Computed values

When the reaction Hf(NMe2)4 → C8H23HfN4* + H* (by C-H scission; Hf(NMe2)4 = tetrakis(dimethylamido)hafnium) on H/Ru(0001) (θ = 1 ML, fcc hollows) (surface cell area 1.01 nm², p = 10 Pa) is calculated with transition-state theory on optB88-vdW//r2SCAN+rVV10 (remark: r2SCAN+rVV10 missed its lab check on sticking probabilities; another reaction may be faster; assumes that the H is carried off; from a constrained structure, not a true saddle; with estimated vibrations), the log10 of the net rate per site in s⁻¹, ignoring competing reactions (150 °C) is -2.3, the log10 of the net rate per site in s⁻¹, ignoring competing reactions (250 °C) is -2.4, the log10 of the net rate per site in s⁻¹, ignoring competing reactions (350 °C) is -2.4 and the log10 of the net rate per site in s⁻¹, ignoring competing reactions (450 °C) is -2.4. We ran transition-state theory on r2SCAN+rVV10 on the reaction Ru(tmm)(CO)3 → C7H5O3Ru* + H* (by C-H scission; Ru(tmm)(CO)3 = tricarbonyl(trimethylenemethane)ruthenium) at a full inhibitor layer of aniline (bound by aniline → C6H6N* + ½ H2; 2.7 per nm²) on clean W(110) surface (surface cell area 1.48 nm², p = 10 Pa) (remark: not checked against measurements; an unconfirmed saddle; assumes that the H is carried off; with estimated vibrations) and found that its log10 of the net rate per site in s⁻¹, ignoring competing reactions (150 °C) is -9.8, its log10 of the net rate per site in s⁻¹, ignoring competing reactions (250 °C) is -8.5 and its log10 of the net rate per site in s⁻¹, ignoring competing reactions (350 °C) is -7.7.